First-principles data

| Formula | Symmetry | Case | Theory | Remark | Result |
|---|---|---|---|---|---|
| MoVSe2Te2 | P3m1, trigonal | antimony-on-molybdenum substitution, substituted fraction x = 1/4 | r2SCAN+rVV10 | - | length of lattice vector a 3.543 Å; c-axis lattice parameter 13.33 Å; average distance from the dopant site to its 6 nearest neighbors 2.835 Å; volume change per atom 4.313 % |
| D024 TiPt3 | P63/mmc | Hf substituting for Ti (site 2 of 2), 1 in 8 | HISS | - | density of states N(E) averaged over approximately E_F ± 0.4 eV 0.201 states/eV per atom |
| TiPdNiAl | F-43m, cubic | (110) facet, slab thickness = 6.4 Å | vdW-DF-cx | doubtful: it includes the strain energy of another functional's geometry | surface formation energy 2.1 J/m^2 |
| V2Pd3 | Cmcm, orthorhombic | - | MACE-MPA-0 (machine-learned potential) | - | ΔH_f -0.2 eV per atom |
| SrCu3O4 | Pm-3n | In substituting for Cu, 1 in 12 | HSE06 | - | density of states N(E) averaged over approximately E_F ± 0.4 eV 0.274 states/eV per atom |
| Mg2Ir5CoB2 | P4/mbm, tetragonal | - | N12 | - | density of states N(E) averaged over approximately E_F ± 0.4 eV 0.610 states/eV per atom; spin polarisation of the electronic states near the Fermi level -29.54 %; largest single-site spin moment (m_max) 1.689 Bohr magnetons |
| Sr4Sb2N | - | (100) slab, ≈10-Å-thick layer with the outermost Sb substituted by As, indices in the ordered crystal's lattice basis | AM05 | - | calculated electronic band gap 0.0 eV |
| La2Sc4Ge3O2 | I4/mmm | - | PBEsol | - | ΔH_f -1.7 eV per atom |
| SrNiSO2 | Cmcm | - | r2SCAN | - | cell volume per atom 15 Å³/atom |
| Pt2Al3 | P-3m1, trigonal | zinc-on-platinum substitution, 5.56% Zn doping | HSE06 | - | density of states N(E) averaged over approximately E_F ± 0.4 eV 0.145 states/eV per atom |
| YSeO3F | P2_1/m, monoclinic | (010) facet, slab thickness = 10.5 Å | HISS | - | IP 8.0 eV |
| GeSb2Se2Te2 | Cm, monoclinic | iodine-on-tellurium substitution (next to 3 Sb), substituted fraction x = 1/12 | r2SCAN+rVV10 | - | substitution energy 0.2 eV |
| CaMgSc2Zn4 | R-3m, rhombohedral | - | SevenNet-0 (machine-learned potential) | - | ΔH_f -0.3 eV per atom |
| Ag8In2Sn | C2/m, monoclinic | - | r2SCAN+D3(BJ) | - | cell volume per atom 18 Å³/atom |
| PtPd2Te3Se3 | R3, rhombohedral | - | r2SCAN+rVV10 | - | cell volume per atom 22 Å³/atom |
| V2MoMn | F-43m, cubic | (110) facet, slab thickness = 6.2 Å | PBEsol | - | density of states N(E) averaged over approximately E_F ± 0.2 eV 1.220 states/eV per atom |